DFT results

Within PBEsol, polar orthorhombic HfO₂ (space group 29) with cation-site La at 6.25% and compensating O vacancies on 1.56% of the O sublattice ((001) film, -2% biaxial strain, Hf₃₀La₂O₆₃ SQS cell, single domain, axis 1 = long axis, axis 3 ∥ P (fluorite reference)) (remark: not checked against measurements) is found to have a piezoelectric constant d33,f of a clamped film (along its normal) of -2.31 pm/V.

Within scalar-relativistic r²SCAN, a pair of neutral Sr and Rh atoms in vacuum (classical trajectories on the repulsive branch of the lowest potential curve found, Sr impinging on stationary Rh, laboratory impact energy) (remark: not checked against measurements) is found to have a nuclear stopping cross section (at 185 eV) of 416 eV Å², a nuclear stopping cross section (at 555 eV) of 829 eV Å², a nuclear stopping cross section (at 1851 eV) of 1580 eV Å² and a nuclear stopping cross section (at 5554 eV) of 2480 eV Å².

the reaction TiI4* + Si* → TiI3* + SiI* on Si-terminated C54-TiSi2(111) was studied in harmonic transition-state theory on r²SCAN+rVV10//rev-vdW-DF2 (remark: the same calculation in rev-vdW-DF2 missed its lab check on barriers; the surface itself rearranges), where its log10 of the forward rate constant in s⁻¹ (200 °C, per site at unit coverages) equals 10.3, its log10 of the forward rate constant in s⁻¹ (300 °C, per site at unit coverages) equals 10.7 and its log10 of the forward rate constant in s⁻¹ (400 °C, per site at unit coverages) equals 10.9.

Within r²SCAN, a substitutional germanium dopant next to a hydrogen interstitial in diamond cubic Si (Fd3̄m, #227) (total spin moment of 1 μB in the 0 charge state and 0 μB in the -1 charge state, with a metastable structure in the 0 charge state) (remark: one charge is never the lowest (negative U); such barriers missed their lab check, and real ones can be far lower) is found to have a Marcus capture barrier (electron capture at charge 0) of 0.41 eV and a Marcus capture barrier (hole capture at charge -1) of 0.03 eV.

Within RPBE//rev-vdW-DF2, the reaction IrCl3* → IrCl2* + Cl* on Ir(111) (remark: it probably has a faster way to split) is found to have an activation barrier from the adsorbed reactant of 0.43 eV and an energy of the transition state relative to the gas-phase reactant of -2.62 eV.

Within RPBE//r²SCAN+rVV10, the etch step (*O)3Si(CH3) + HF(g) → (*O)2SiF(CH3) + *OH (HF breaking the Si-O back bond) on amorphous SiO₂ functionalized with Si-CH₃ at 4.1 groups per nm² (initial d(Si-O) = 1.61, 1.64, 1.66 Å and d(Si-C) = 1.84 Å at the reacting Si, 1.66 Å bond broken, cell area 1.45 nm²) (remark: not checked against measurements; may include the release of crowding strain; one patch of a glass that a learned potential made; one site of one small amorphous model) is found to have a reaction energy (from the separated reactants to the product) of -1.70 eV.

Within BEEF-vdW on rev-vdW-DF2 geometries, an ordered monolayer of the phosphonic acid C8H19O3P (R-PO(OH)2 → RPO3H* + H*, R = octyl, H* on a surface anion) on bare (0001)-oriented α-Al₂O₃ substrate (molecular coverage 3.41 nm⁻², 2 per periodic cell) (remark: this kind of calculation missed its lab check; such changes were mostly too negative; protons moved, so the layer isn't quite the equation's product; includes a rearrangement of the surface) is found to have a change in work function on coating (the step in the vacuum level, with no band bending) of 0.41 eV.

Within r²SCAN ΔSCF on r²SCAN+rVV10 geometries, a Cl atom (in ClMoO2; bonded to Mo) of the adsorbed product of the step O-H* + MoO2Cl2 → O-MoO2Cl* + HCl on hydroxylated bixbyite In₂O₃(111) surface with 3.4 bridging OH groups per nm² (adsorbed at an areal density of 0.56/nm²) (remark: not checked against measurements; the product may have lower forms) is found to have a core-level Cl 2p3/2 binding-energy shift (relative to Cl bonded to Mo in gaseous MoO2Cl2) of -1.86 eV, an initial-state part of the Cl 2p3/2 shift (relative to Cl bonded to Mo in gaseous MoO2Cl2) of -0.85 eV and a final-state (screening) part of the Cl 2p3/2 shift (relative to Cl bonded to Mo in gaseous MoO2Cl2) of -1.01 eV.